First-principles data

We ran GGA-PBEsol on monoclinic Cd$_2$CaNa$_2$Te$_4$ (C2/m) (remark: doubtful) and found that its mean electronic dielectric constant ε$_∞$ is 7.096 and its isotropically averaged refractive index n(λ → ∞) is 2.664.

We ran SevenNet-l3i5+D3(BJ) (machine-learned potential) on trigonal arsenic triselenide (As$_2$Se$_3$) (P$\bar{3}$m1) (+0.8% (0001) biaxial strain) and found that its frequency of the lowest Γ-point optical mode (negative values denote imaginary frequencies) is 36.76 1/cm.

We ran vdW-DF-cx on orthorhombic MoTiGe$_2$ (Imm2) and found that its theoretical bandgap energy is 0.00 eV.

We ran LDA on tetragonal AuMoHf$_2$ (P4/mmm) and found that its N(E) within ~0.2 eV of E$_F$ is 0.726 states/eV per atom and its Fermi velocity averaged over the Fermi surface is 4.333 10⁵ m/s.

When monoclinic Pb$_3$MgS$_4$ (C2/m) is calculated with HSE, the mass per unit volume is 6.567 g/cm^3, the ⟨d$_{NN}$⟩ is 2.736 Å, the lattice parameter a is 13.58 Å, the lattice parameter b is 4.080 Å, the cell parameter along the c axis is 7.196 Å and the β (conventional cell) is 100.9 degrees.

We ran AM05 on orthorhombic GaInNAs (Pmc2$_1$) and found that its theoretical bandgap energy is 0.00 eV.

We ran MACE-MPA-0 (machine-learned potential) on monoclinic TaZr$_2$C$_2$ (C2/c) and found that its incompressibility is 186 GPa.

We ran HISS on orthorhombic Ni$_4$PdCo (Cmmm) (+1.5% (001) biaxial strain) (remark: doubtful: the cell isn't fully relaxed) and found that its N(E) within ~0.2 eV of E$_F$ is 0.254 states/eV per atom, its electron spin polarization in an energy window around E$_F$ is -21.31 %, its maximum atom-resolved spin moment is 2.078 μ_B, its strain-induced change in total energy is 20.95 meV per atom and its average in-plane stress (tensile positive) is 1.965 GPa.

We ran r²SCAN on monoclinic LaCN$_2$Br (P2$_1$/m) and found that its average bond length from Br to its 16 closest atoms is 3.365 Å.

When trigonal Nb$_2$SrBa$_3$O$_9$ (P$\bar{3}$m1) (-1.2% (0001) biaxial strain) is calculated with PET-OMat-S+D3(BJ) (machine-learned potential), the strain-induced change in total energy is 2.557 meV per atom and the average in-plane stress (tensile positive) is -2.163 GPa.

When orthorhombic ordered Sn$_{0.5}$Ge$_{0.5}$S$_{0.25}$Se$_{0.5}$Te$_{0.25}$ (Pmm2) is calculated with r²SCAN, the frequency of the lowest Γ-point optical mode (negative values denote imaginary frequencies) is -142.6 1/cm.

We ran r2SCANh on rhombohedral Pt$_2$CsSe$_3$ (R$\bar{3}$m) and found that its theoretical direct band gap is 1.750 eV.

We ran PET-OMat-S (machine-learned potential) on tetragonal cadmium diarsenide (CdAs$_2$) (I4$_1$22) (uniaxial strain ε = -1.5% along [110]) and found that its mean atomic volume is 26.4 Å³ per atom.

When orthorhombic ordered In$_{0.8}$Al$_{0.2}$Sb$_{0.2}$P$_{0.8}$ (Imm2) is calculated with PET-OMAD-S (machine-learned potential), the ΔE$_f$ is -0.21 eV atom⁻¹.

When monoclinic C$_3$IN (P2$_1$/m) (pressure: 6 GPa) is calculated with HSE06+D3 (remark: without LO-TO splitting), the highest-frequency Γ mode without LO–TO splitting is 2389 1/cm.

We ran GGA-PBEsol on rhombohedral Ga$_3$MgCa$_2$ (R$\bar{3}$m) (remark: without LO-TO splitting) and found that its highest-frequency Γ mode without LO–TO splitting is 307 1/cm.

When tetragonal ordered Ba$_{0.5}$Ca$_{0.5}$Sr$_2$InO (I4/mmm) ([001]–[100] shear strain: +1.12%) is calculated with r2SCAN+D3(BJ), the theoretical bandgap energy is 0.00 eV.

We ran PET-OMat-S (machine-learned potential) on LuFCl2 (C2/c) and found that its mean atomic volume is 19.7 Å³ per atom.

When tetragonal CuBa$_2$O$_2$F$_2$ (I4/mmm) is calculated with r2SCAN+rVV10, the N(E) within ~0.2 eV of E$_F$ is 0.104 states/eV per atom.

When rhombohedral MnCr$_3$Hf$_2$ (R$\bar{3}$m) (uniaxial strain ε = +2.4% along [11$\bar{2}$0]) is calculated with LDA (VWN), the N(E) within ~0.2 eV of E$_F$ is 0.728 states/eV per atom.

When rhombohedral InYSe$_2$ (R$\bar{3}$m) is calculated with PET-OMat-S (machine-learned potential), the G$_H$ is 21.84 GPa, the isotropic Young's modulus in the Voigt–Reuss–Hill (VRH) scheme is 54.68 GPa, the second-order elastic constant C$_{11}$ is 67.03 GPa, the second-order elastic constant C$_{12}$ is 17.45 GPa, the second-order elastic constant C$_{13}$ is 23.53 GPa and the second-order elastic constant C$_{33}$ is 67.61 GPa.

When tetragonal PtLaAl (P4/nmm) is calculated with GGA-PBEsol, the theoretical bandgap energy is 0.00 eV.

When ReRh2 (Cmcm) is calculated with vdW-DF3-opt1, the N(E) within ~0.2 eV of E$_F$ is 0.644 states/eV per atom.

We ran r²SCAN on cubic AgLiTe (F$\bar{4}$3m) and found that its mean atomic volume is 23.9 Å³ per atom.

When InGa2AlP4 (Pmm2) is calculated with evGW0@PBEsol, the theoretical direct band gap is 2.207 eV.

We ran HSE on tetragonal AgAuTi$_4$ (P4/mmm) and found that its ΔE$_f$ is -0.20 eV atom⁻¹.

When tetragonal Zn$_2$AuRu (P4/mmm) is calculated with vdW-DF3-opt1 (remark: without LO-TO splitting), the highest-frequency Γ mode without LO–TO splitting is 228 1/cm.

We ran r²SCAN on tetragonal Zn$_4$Ag$_3$Rh (P4/mmm) and found that its mass per unit volume is 9.560 g/cm^3, its ⟨d$_{NN}$⟩ is 2.668 Å, its lattice parameter a is 3.048 Å, its cell parameter along the c axis is 12.86 Å and its average of the 12 shortest interatomic distances from the Rh site is 2.733 Å.

When Ti6PdPt (Pm-3) (+0.75% biaxial strain in the (110) plane) is calculated with HSE (remark: without LO-TO splitting), the highest-frequency Γ mode without LO–TO splitting is 299 1/cm.

When monoclinic CaSrBaS$_3$ (C2/m) is calculated with r2SCAN+D4, the mean atomic volume is 27.6 Å³ per atom.

When cubic ordered MgS$_{0.25}$Se$_{0.75}$ (Pm$\bar{3}$m) (uniaxial strain ε = -1.6% along [110]) is calculated with PET-OMAD-S (machine-learned potential), the strain-induced change in total energy is 1.723 meV per atom and the uniaxial stress (tension positive) is -1.761 GPa.

We ran GGA-PBEsol on rhombohedral TlBa$_2$RbI$_6$ (R3) (remark: doubtful) and found that its m$_e$* is 1.24 m_0.